{"compound": "WOsFeB₂", "space_group": "Pnnm, orthorhombic", "method": "DFT-PBE", "magnetic moment per atom [Bohr magnetons per atom]": 0.0}
{"compound": "Sr₂InMnO₅F", "space_group": "Pmmm, orthorhombic", "method": "DFT-r2SCAN", "remark": "not the ground state", "magnetic moment per atom [Bohr magnetons per atom]": 0.3}
{"compound": "Sr3V2TlO8", "space_group": "Aem2", "method": "PBE+U", "magnetic moment per atom [Bohr magnetons per atom]": 0.0}
{"compound": "BaV₃Mn₄O₁₂", "space_group": "P1, triclinic", "method": "PBE+U", "magnetic moment per atom [Bohr magnetons per atom]": 1.1}
{"compound": "KCrO₂", "space_group": "C2/m, monoclinic", "method": "LDA+U", "magnetic moment per atom [Bohr magnetons per atom]": 0.0}
{"compound": "IrMnO₄", "space_group": "Cmmm, orthorhombic", "method": "RPBE", "remark": "not the ground state", "magnetic moment per atom [Bohr magnetons per atom]": 0.4}
{"compound": "BaP₂V₂O₈", "space_group": "P3̄, trigonal", "method": "PBE+U", "magnetic moment per atom [Bohr magnetons per atom]": 0.0}
{"compound": "TiIrBr₆", "space_group": "C2/c, monoclinic", "method": "DFT-PBEsol", "magnetic moment per atom [Bohr magnetons per atom]": 0.1}
{"compound": "PdRuOs₄", "space_group": "Cmme, orthorhombic", "method": "WC", "remark": "doubtful", "magnetic moment per atom [Bohr magnetons per atom]": 0.0}
{"compound": "face-centered cubic Er", "system": "+0.8% uniaxial strain along [001]", "experiment": "unstrained Er (hcp): saturation moment per atom 9.1 μB (0 K, easy axis 30 degrees from c)", "method": "r2SCAN+D4", "magnetic moment per atom [Bohr magnetons per atom]": 2.8}
{"compound": "Zr₁₁VO₂₄", "space_group": "Pmm2, orthorhombic", "system": "+3% biaxial strain in the (001) plane", "method": "DFT-PBE", "magnetic moment per atom [Bohr magnetons per atom]": 0.0}
{"compound": "SrTi₂HfO₆", "space_group": "R32, rhombohedral", "method": "DFT-PBEsol", "magnetic moment per atom [Bohr magnetons per atom]": 0.1}